Computed values

Crystal & System & Method & Remark & Result \\
\hline
a free-standing (001) film of 6 cation layers cut from polar orthorhombic (Pca21) Hf0.5Zr0.5O2 & polar axis c, Hf and Zr in alternate planes, with 1 × (O added as a peroxide) on each face per 26 Å² cell, faces named by its polarization as cut & r²SCAN+rVV10 & not checked against measurements; the film left that phase as it relaxed, and what it became depends on the search; rough, as the bare film leaves this phase & energy change on O2 uptake by the bare film to form peroxide, per oxygen atom added (negative if favored) 0.026 eV \\
isolated slab with 6 metal-atom layers built from bulk P42/nmc ZrO2 in the (110) orientation & hkl in the 3.6 × 3.6 × 5.2 Å cell setting, 4 H2O/26 Å² adsorbed on each face & LDA on r²SCAN+rVV10 geometries & the same calculation in r2SCAN+rVV10 missed its lab check; the bare film is only metastable & E_ads per H2O on the clean slab (negative if exothermic) -1.650 eV \\